Simulation summary

At the GGA-PBEsol level, HfWZr2C4 (space group Pmmm) shows a mean atomic volume of 12 Å^3/atom.
According to MACE-MPA-0 (machine-learned potential), CaCu$_2$GeSi (space group I4mm) has a minimum optical phonon frequency ω$_{min}$ at the Γ point (imaginary modes negative) of 65.75 1/cm.
At the PET-OMat-S+D3(BJ) (machine-learned potential) level, Zn$_2$Ge$_2$P$_3$Sb (space group C2) shows a formation energy of -0.1 eV per atom.
At the rVV10 level, W2Ti2S7Se (space group P3m1) (+3% biaxial strain in the (0001) plane, other dimensions held) shows a minimum optical phonon frequency ω$_{min}$ at the Γ point (imaginary modes negative) of 11.46 1/cm.
According to HSE12s, TaNi (space group Cmcm) (remark: without LO-TO splitting) has a highest Γ-point phonon frequency of 290 1/cm.
At the r²SCAN level, SrCdIn (space group Imm2) shows a mean atomic volume of 29 Å^3/atom.
According to HSE, V$_4$AgCuC$_2$ (space group P$\bar{6}$m2) has a near-Fermi-level density of states (DOS, window half-width ≈ 0.2 eV) of 0.579 states/eV per atom.
At the r²SCAN level, BeMg3SeTeS2 (space group Cm) (+1.6% uniaxial strain along [010], other dimensions held) shows a ΔE vs. the undeformed cell of 1.634 meV per atom and an axial stress under uniaxial loading (tensile positive) of 1.362 GPa.
At the HSE level, TiTe$_3$ (space group P4/mmm) shows a mean atomic volume of 29 Å^3/atom.
According to HISS+SOC, CsK$_2$Au$_3$Bi$_2$ (space group R$\bar{3}$m) has a theoretical E$_{gap}$ of 1.2 eV.
At the optB86b-vdW level, VSiW (space group I4mm) shows a near-Fermi-level density of states (DOS, window half-width ≈ 0.2 eV) of 0.847 states/eV per atom and an avg. Fermi velocity v$_F$ of 3.540 10⁵ m/s.
At the PET-OMat-S (machine-learned potential) level, HgCd$_2$Se$_3$ (space group Cc) shows a mean atomic volume of 30 Å^3/atom.
According to r²SCAN, magnesiocoulsonite (MgV$_2$O$_4$) (uniaxially strained by -1.6% along [001]) (remark: not the ground state) has a theoretical density of 4.276 g cm⁻³, an average nearest-neighbor distance of 1.974 Å, a smallest first-neighbour distance of oxygen of 1.959 Å, a maximum first-shell O–neighbour separation r$_{max}$ of 2.023 Å and an average transverse strain of 0.816 %. When unstrained MgV2O4 (magnesiocoulsonite, spinel, Fd-3m) is measured, the density is 4.31 g/cm³ (natural mineral).
According to HSE, BaLiN (space group I4mm) has a mean atomic volume of 19 Å^3/atom.
According to LDA, CsRbIn$_2$O$_2$ (space group Cm) (remark: without LO-TO splitting) has a highest Γ-point phonon frequency of 397 1/cm.
According to HSE, Mg$_2$GeS$_4$ (space group Fd$\bar{3}$m) has a theoretical E$_{gap}$ of 1.3 eV.
According to r²SCAN, matlockite-type BaFCl (sheared by +1.2% between the [001] and [110] axes) has a ΔE vs. the undeformed cell of 0.222 meV per atom and a shear stress τ of 0.254 GPa.
At the PET-OMat-S+D3(BJ) (machine-learned potential) level, P2S3 (space group P-1) (on the lattice of As2S3) shows a highest Γ-point phonon frequency of the simulation cell of 475.1 1/cm.
According to PBE0, CuSi$_2$P$_3$ (space group Imm2) (external pressure of 12 GPa) has a theoretical lowest direct bandgap of 0.802 eV.
At the HSE level, SrMg$_2$Ag$_3$ (space group P6/mmm) shows a theoretical E$_{gap}$ of 0.0 eV.
According to r2SCAN+D3(BJ), MgGa2 (space group Fd-3m) has a theoretical E$_{gap}$ of 0.0 eV.
At the r²SCAN level, LiAgAl$_2$TeSe$_3$ (space group Cm) shows a mean atomic volume of 25 Å^3/atom.
According to LDA, Ba$_2$BeN$_2$ (space group I4/mmm) (remark: doubtful) has an ε$_∞$ (isotropic average) of 6.876 and a direction-averaged n(0) of 2.622.
At the PET-OMat-S (machine-learned potential) level, CaNiAgSi$_2$ (space group I$\bar{4}$m2) shows an elastic modulus C$_{44}$ of 48.55 GPa, a Hill-averaged Poisson ratio of 0.308, a longitudinal sound velocity v$_l$ (polycrystalline) of 5.422 km/s, a polycrystalline shear wave velocity of 2.856 km/s and a Θ$_D$ (elastic) of 367.7 K.